{"compound": "Cd2ZnTe3", "space_group": "P3m1", "method": "DFT-PBEsol", "G_Hill [GPa]": 16.37, "VRH Young's modulus [GPa]": 43.66, "c11 [GPa]": 68.26, "c12 [GPa]": 31.73, "c13 [GPa]": 29.21}
{"compound": "Y3ScO6", "space_group": "R-3", "system": "uniaxial [0001] strain of +3%", "method": "hybrid DFT (HSE06)", "volume [Å^3/atom]": 14.2}
{"compound": "Pd3Ag6Sn2Bi", "space_group": "P3m1", "method": "DFT-PBEsol", "heat of formation [eV/atom]": -0.14}
{"compound": "Ga2AlB2N5", "space_group": "Imm2", "method": "TM", "strong-absorption edge at α = 10 × 10⁴ cm⁻¹ [eV]": 4.528, "589 nm reflectivity [%]": 16.68, "refractive index at 589 nm": 2.381, "absorption index k at 589 nm": 0.000, "refractive index at 193 nm": 2.998, "absorption index k at 193 nm": 0.719}